Simulation summary

crystal	space group	method	remark	result
Ni27Sb20Sm12	#25	r²SCAN+rVV10	-	energy above the lowest-energy combination of other phases -5 meV per atom; electronic density of states at the Fermi level N(EF) 0.48 per eV per atom
AgHgInS3SeZn	#1	r²SCAN	-	energy above the lowest-energy combination of other phases 32 meV per atom
GaO6Sb3	#14	r²SCAN+rVV10	-	energy above the lowest-energy combination of other phases 30 meV per atom
PdS	P42/mmc	r²SCAN	-	energy above the lowest-energy combination of other phases 8 meV per atom; electronic density of states at the Fermi level N(EF) 0.06 per eV per atom
BiO3Sm3	#136	r²SCAN	with spin-orbit coupling	energy above the lowest-energy combination of other phases 43 meV per atom
BaMo2Na2O8	#15	r²SCAN	-	energy above the lowest-energy combination of other phases 40 meV per atom
Cs2CuSbSe4	#70	r²SCAN	-	energy above the lowest-energy combination of other phases 47 meV per atom
lead iron tantalate	#107	HSE06	with spin-orbit coupling	energy above the lowest-energy combination of other phases 53 meV per atom